Simulation summary

transition state for Cl diffusion into Si-terminated PtSi(011), axes b < a < c, 1.3 Cl atoms/nm², between its most stable site on the surface and that 2.37 to 4.73 Å deep by rev-vdW-DF2 (remark: rough, as the saddle is mainly a motion of other atoms; the saddle leads to a state with a displaced host atom) → vibrational frequency of Cl in the fixed host (lower of two modes across the path) 224 cm⁻¹, vibrational frequency of Cl in the fixed host (higher of two modes across the path) 242 cm⁻¹
subsurface interstitial Cl under the W(100) surface, 1.2 Cl atoms/nm², most stable site 2.15 to 4.3 Å deep by rev-vdW-DF2 → vibrational frequency of Cl in the fixed host (lowest of three modes) 164 cm⁻¹, vibrational frequency of Cl in the fixed host (middle of three modes) 498 cm⁻¹, vibrational frequency of Cl in the fixed host (highest of three modes) 516 cm⁻¹